Simulation summary

With r2SCAN ΔSCF on r2SCAN+rVV10 geometries, we obtain for an In atom (in C2H6In; bonded to 2 C, and to P and In of the surface) of reacted InMe3 (split into C2H6In (on In and P) and CH3 (on P)) on clean (110) surface of InP (at a coverage of 0.68/nm²) (remark: its lab check passed, but had no case like this; other products may be lower) an In 3d5/2 binding energy shift relative to the substrate peak of -0.74 eV, an initial-state term of ΔEB(In 3d5/2) relative to the substrate line of -1.04 eV and a final-state (screening) contribution to the In 3d5/2 binding energy shift from the substrate line of 0.30 eV.